{"formula": "alpha-cristobalite SiO2(101) with 4.9 surface Si-H sites/nm²", "case": "reaction BuSH → SBu* + H* (by S-H scission, opening one of the surface's Si-O bonds; BuSH = butanethiol), 1.63 nm² cell, gas at 10 Pa", "xc": "transition-state theory on r²SCAN+rVV10", "remark": "this method missed its lab check on sticking probabilities; with estimated vibrations", "log10 of the prefactor of the reaction from the adsorbed state in s⁻¹ (250 °C)": 11.7, "log10 of the rate constant of the reaction from the adsorbed state in s⁻¹ (250 °C)": -5.3}
{"formula": "Si–N bond-breaking reaction of Si(NH2)2F-NHSiH3 (a cluster representing silicon nitride) with F⁻ and NH4⁺ in water", "case": "3 further explicit waters, etchant at 1 mol/L, its parts already together, associative path", "xc": "PBE0-D3(BJ)/SMD//B3LYP-D4", "remark": "this method missed its lab check; probably overstates the barrier, as another protonated group would leave first; ωB97M-V's Si-N barriers are far below those from measured etch rates", "Gibbs energy barrier at 25 °C (largest rise from the reactants or any minimum reached first, even off the path) [kJ/mol]": 40.7, "log10 of the Eyring rate per bond in s⁻¹ (25 °C, 1 mol/L of preassociated etchant)": 5.7}